α-quartz SiO2(0001) slab at a geminal hydroxyl coverage of 9.7 OH/nm², etch step (*O)SiF3 + ClF3(g) → *OClF2 + SiF4(g) (ClF3 breaking the last Si-O back bond; once the site has reacted with 1 HF), cell area 1.44 nm²
functional: HSE06-D3(BJ)//r²SCAN+rVV10 with a ωB97M-V cluster correction
remark: r2SCAN+rVV10 missed its lab check on barriers; a lower path may exist
activation barrier (from the adsorbed state): 1.41 eV
transition-state energy (relative to the separated reactants): 1.10 eV
reverse barrier (from the adsorbed products): 1.09 eV

one adsorbed In atom on an Al(100) substrate
functional: DFT-PBEsol
remark: the same calculation in r2SCAN+rVV10 missed its lab check on barriers
hopping diffusion barrier in the easiest direction: 0.304 eV
barrier for exchange with a surface atom: 0.450 eV

bixbyite In2O3 (Ia-3), Mo on In's site next to Si on In's site, charge +2, spin 1, on the In site with 6 O at a mean 2.19 Å and the In site with 6 O at a mean 2.19 Å, about C1 symmetry, nucleus: O with 1 Mo at 1.92 Å and 2 In at 2.14 to 2.17 Å, 1.92 Å from the atom with the most spin
functional: r²SCAN on HSE06 geometries
quadrupole coupling eQVzz/h of ¹⁷O: 4.59 MHz
net spin on the atom (in its Voronoi cell): 0.059 electrons

magnesium metal (No. 194), (01-12) face, outermost Mg atom of a relaxed 1×1 slab, thickness 16.9 Å, interlayer spacing 0.63 Å at the cleavage plane
functional: DFT-r2SCAN
outward displacement from the bulk site: -0.07 Å
lateral displacement from the bulk site: 0.06 Å
shortest Mg-Mg distance: 3.083 Å

gas-phase reaction Hf(MeCp)2(CH3)2 + Si(OH)(CH3)(OSiH3)2 → Hf(OSi(CH3)(OSiH3)2)(MeCp)2(CH3) + CH4, second reactant: a molecular model of a silanol beside a methyl; surface modeled: a low-k organosilicate
functional: transition-state theory with Eckart tunneling on ωB97M-V//ωB97X-D3(BJ)
remark: not checked against measurements; overstated, as the saddle lies below the reactants
log10 of the rate constant in cm³ molecule⁻¹ s⁻¹ (100 °C, high-pressure limit): -18.8
log10 of the rate constant in cm³ molecule⁻¹ s⁻¹ (200 °C, high-pressure limit): -18.8
log10 of the rate constant in cm³ molecule⁻¹ s⁻¹ (300 °C, high-pressure limit): -18.7
log10 of the rate constant in cm³ molecule⁻¹ s⁻¹ (400 °C, high-pressure limit): -18.7

β-Si3N4(10-10) with surface group densities of 4.5 nm⁻² for NH2 and 4.5 nm⁻² for NH, etch step (*N)2Si(OH)2 + H2O(g) → (*N)Si(OH)3 + *NH (H2O breaking the Si-N back bond, with a neighbouring group of the surface as the proton's relay; once the site has reacted with 1 H2O), cell area 1.32 nm²
functional: RPBE//r²SCAN+rVV10
remark: r2SCAN+rVV10 missed its lab check on barriers
activation barrier (from the adsorbed state): 1.93 eV
transition-state energy (relative to the separated reactants): 1.67 eV
reverse barrier: 1.49 eV

c-boron nitride, beryllium–magnesium complex (BeB–MgB), charge -1, spin 1/2, about Cs symmetry, nucleus: B with 4 N at 1.53 to 1.57 Å, 2.75 Å from the atom with the most spin, mean of 2 alike
functional: DFT-HSE06
remark: in a test radical the isotropic part was over 25% off the all-electron value
principal ¹¹B hyperfine value (smallest in size): -3.84 MHz
principal ¹¹B hyperfine value (middle in size): -5.63 MHz
principal ¹¹B hyperfine value (largest in size): -6.87 MHz
core-polarization part of the isotropic ¹¹B hyperfine coupling: 0.60 MHz

theta-aluminium oxide, gallium–silicon complex (GaAl–SiAl), charge 0, spin 1/2, on the Al site with 4 O at a mean 1.77 Å and the Al site with 4 O at a mean 1.77 Å, about C1 symmetry, nucleus: O with 2 Al at 1.82 to 1.83 Å and 1 Ga at 1.84 Å, 3.34 Å from the atom with the most spin
functional: r²SCAN on HSE06 geometries
remark: this charge is never the stable one
quadrupole coupling eQVzz/h of ¹⁷O: 3.36 MHz
net spin on the atom (in its Voronoi cell): 0.062 electrons

solid Fe(C14H8F6) (C14H8F6 has SMILES FC1(F)C(F)(F)C(F)([c-]2cccc2)C1(F)[c-]1cccc1), molecular crystal, space group P21/c, 4 formula units per primitive cell
functional: PBE0-D4//rev-vdW-DF2
remark: the same calculation in rev-vdW-DF2 missed its lab check on differences between like compounds; melting and decomposition are ignored; this method overstates metal-organics' vapor pressures, on average over tenfold
log10 of the vapor pressure in Pa (25 °C): 1.9
log10 of the vapor pressure in Pa (50 °C): 2.9
log10 of the vapor pressure in Pa (100 °C): 4.7
log10 of the vapor pressure in Pa (150 °C): 5.9
sublimation temperature at a vapor pressure of 1 Torr: 304 K

amorphous Ga-Zn-O with Ga:Zn = 5:1, O atom (bonded to 2 Ga and 1 Zn; 3.68 Å from the defect) at interstitial H (charge -1; as a hydroxyl; nearest metals Ga at 2.3 Å, Ga at 2.4 Å, Ga at 2.6 Å, Zn at 2.7 Å and Ga at 3.1 Å)
functional: LAK on r²SCAN geometries
remark: such values missed their lab check; a learned potential made the glass; metals trap two of the electrons
quadrupole coupling C_Q of ¹⁷O: -2.72 MHz

otherwise H-saturated Si(111) surface, band of the antisymmetric deformation of SiH3 bonded to Si (2 modes per cell) at the reacting site after the step Si2H6(g) → Si2H5* + H* (at two neighbouring top atoms (bare Si and bare Si)), 1.2 nm² surface cell
functional: rev-vdW-DF2
remark: the product may have lower forms
harmonic wavenumber (intensity-weighted mean): 912 cm-1

polar orthorhombic (Pca21) HfO2 with La on 6.25% of the cation sites and compensating vacancies on 1.56% of the O sites, (001) film at +3% biaxial strain, one quasi-random Hf30La2O63 cell, uniform polarization reversal with oxygen crossing the cation planes, through Pbcm
functional: DFT-PBEsol
remark: not checked against measurements
switching barrier: 166.8 meV per formula unit
energy of the reversed state relative to the start, with the dopants left in place: 7.8 meV per formula unit
spontaneous polarization (half the charge switched along c): 73.7 μC/cm²